Computed values

bare TiN(100) surface, reaction TiCl4 → TiCl3* + Cl* at a full inhibitor layer of acetylacetone (enol) (bound by Hacac → C5H7O2* + ½ H2; 3.4 per nm²), surface cell area 1.78 nm², p = 10 Pa / transition-state theory on r2SCAN+rVV10 (remark: not checked against measurements; the adsorbed precursor is ionized, so this holds only at about one per cell; with estimated vibrations) / log10 of the prefactor of the reaction from the adsorbed state in s⁻¹ (250 °C) 11.1 / log10 of the rate constant of the reaction from the adsorbed state in s⁻¹ (250 °C) -2.1
the aqueous cleavage of the Si-O bond of Si(OSiH3)2(OCH3)-OSiH3 (a cluster model of SiO2) by acid hydrolysis with H3O⁺, 3 further explicit waters, etchant at 1 mol/L, associative path / LC-ωPBE-D3(BJ)/SMD//B3LYP-D4 (remark: this method missed its lab check; probably too high, as the hydronium must stay beside the bond) / Gibbs energy of the reactant complex relative to the separated reactants (25 °C) 33.9 kJ/mol / Gibbs energy of the first transition state relative to the separated reactants (Si-O forms and 2 H transfers, 25 °C) 87.3 kJ/mol / Gibbs energy of the first intermediate relative to the separated reactants (adduct, 25 °C) 84.7 kJ/mol / Gibbs energy of the second intermediate relative to the separated reactants (adduct, 25 °C) 80.5 kJ/mol / Gibbs energy of the second transition state relative to the separated reactants (Si-O breaks, 25 °C) 84.4 kJ/mol / Gibbs energy of the product complex relative to the separated reactants (25 °C) 51.1 kJ/mol